Computed values

With RPBE//r2SCAN+rVV10, we obtain for the etch step (*O)SiF3 + HCl(g) + H2O(g) → *OH + H2O(g) + SiClF3(g) (HCl breaking the last Si-O back bond, with H2O as the proton's relay; once the site has reacted with 2 HF) on α-cristobalite SiO2(101) slab terminated by 4.9 single Si–OH groups per nm² of surface (1.63 nm² supercell) (remark: r2SCAN+rVV10 missed its lab check on barriers; a higher saddle may lie on the way; the saddle covers only a later part of the step; the saddle may be that of another motion) a transition-state energy relative to the separated reactants of 1.15 eV.

With HSE06 ΔSCF on r2SCAN geometries, we obtain for tungsten on the hafnium site next to strontium on the hafnium site in baddeleyite-type HfO2 (charge 0, atom: Sr with 7 O at 2.27 to 2.49 Å, part of the defect) (remark: such values missed their lab check, which had only other elements) a Sr 3d binding energy minus that of strontium substituting for hafnium in charge state -2 of 0.66 eV.

With r2SCAN with semicore states, we obtain for an O atom (bonded to 2 In and 1 Ga at 1.87 to 2.20 Å) in amorphous 1:3:2 indium-gallium-zinc oxide (pristine structure from quench run 8) (remark: such values missed their lab check; a learned potential made the glass) an oxygen-17 quadrupolar coupling C_Q of 3.96 MHz.

Calculations on a C atom (bonded to 3 H and C; one of 2 alike) of intact adsorbed AlMe2(OiPr) on β-Si3N4 (0001) covered by 6.0 F and 6.0 NH per square nanometre (at a coverage of 0.67/nm²) with r2SCAN+rVV10 (remark: at best metastable, as a reacted form is lower) yield a C–H bond length of 1.09 Å, a length of the C–C bond of 1.52 Å and a vertical distance above the highest heavy atom of the adsorbate-free surface of 3.1 Å.